## SnGe4O(AsO4)6 (R-3)
r2SCAN+rVV10 results
calculated min. direct gap: 3.57 eV